DFT results

Within r²SCAN ΔSCF on r²SCAN+rVV10 geometries, a surface Hf atom (bonded to 6 O, and to Cl of the adsorbate; 1.8 Å below the adsorbate-free surface's top heavy atom; one of 2 alike) beside intact adsorbed SiMeCl3 on OH-terminated m-HfO2(-111) (terminal OH: 2.3 nm⁻², bridging OH: 2.3 nm⁻²) (surface coverage 0.76 nm⁻²) (remark: its lab check passed, but had no case like this; its calibration, in a metal, may not carry over; at best metastable, as a reacted form is lower; less sure for a transition metal in a compound) is found to have a Hf 4f7/2 binding energy (referenced to the vacuum level of the adsorbate-free surface, calibrated to one measured line) of 21.39 eV.